First-principles data

compound	space group	method	remark	result
P6_3/mmc GaS(0001) with a P4_2/mnm MgF2(110) overlayer, fit 2	-	r2SCAN+rVV10	-	work of separation 0.233 J m⁻²; shortest interatomic distance across the interface 2.96 angstrom; interface dipole potential step ΔV -0.143 eV
P42/mnm IrO2(100) on Pnma CaSc2O4(100), fit 3	-	r2SCAN+rVV10	-	shortest interatomic distance across the interface 1.96 angstrom; interface dipole potential step ΔV 2.07 eV
Ba on InAs(110)	-	r²SCAN	-	interfacial energy γ -2.47 J m⁻²
Cmce Bi2TeO6(010) with a Fm-3m LiF(100) overlayer	-	r2SCAN+rVV10	-	work of separation 0.641 J m⁻²; shortest interatomic distance across the interface 1.96 angstrom; interface dipole potential step ΔV -0.879 eV
Fm-3m NaH(100)/Pm-3m Ca3BiN(100) interface	-	r2SCAN+rVV10 with HSE06 band edges	-	valence band offset Ev(film) − Ev(substrate) -3.16 eV; conduction band offset Ec(film) − Ec(substrate) 1.02 eV
HfB2 on top of ZnS(110)	-	r2SCAN with HSE06 band edges	this method failed a lab check: a barrier's change between two contacts on one III–V crystal; this method failed a lab check: a barrier's change between two nitrides or other such compounds on Si or Ge	Schottky barrier Φn 1.26 eV; Schottky barrier Φp 2.10 eV
Fd-3m ZnAl2S4(110) with a Fm-3m Ir(111) overlayer	-	r2SCAN+rVV10	-	shortest interatomic distance across the interface 2.27 angstrom; interface dipole potential step ΔV 0.400 eV
P-3m1 ZrS2(0001)/C2/m AlNbO4(20-1) interface, fit 2	-	r2SCAN+rVV10 with HSE06 band edges	-	valence band offset Ev(film) − Ev(substrate) 0.0450 eV; conduction band offset Ec(film) − Ec(substrate) -3.40 eV
Fd-3m C(100) with a P6_3/mmc Ti2AlC(0001) overlayer, fit 2	-	r2SCAN+rVV10	-	shortest interatomic distance across the interface 2.20 angstrom; interface dipole potential step ΔV -0.398 eV
P4_2/nmc HgI2(001) with a F-43m CdSe(110) overlayer, fit 2	-	r2SCAN+rVV10	-	work of separation 0.155 J m⁻²; shortest interatomic distance across the interface 3.69 angstrom; interface dipole potential step ΔV 0.0839 eV
Fm-3m Ir(100)/Fm-3m MgS(100)	-	r2SCAN+rVV10 with HSE06 band edges	this method failed a lab check: a barrier's change between two metals on one substrate	Schottky barrier Φn 1.21 eV; Schottky barrier Φp 2.62 eV
TlInTeO6	P321	r²SCAN	-	calculated bandgap energy 1.06 eV
Y5Ge3 on Si(001)	-	r2SCAN with HSE06 band edges	-	Schottky barrier Φn 0.0582 eV; Schottky barrier Φp 1.06 eV
Pnma MoO3(100) with a Pbcn Mo2C(101) overlayer	-	r2SCAN+rVV10	-	shortest interatomic distance across the interface 1.94 angstrom; interface dipole potential step ΔV -2.51 eV
SiH/BiTeI vdW heterojunction	-	r2SCAN+rVV10	-	E_bind 7.30 meV Å⁻²; interlayer spacing 2.90 angstrom; potential step due to the interface dipole 0.00174 eV
ZrS2 on HfS2	-	HSE06 with r2SCAN's spin-orbit shift	-	calculated band gap of the bottom layer 2.01 eV; calculated band gap of the top layer 1.98 eV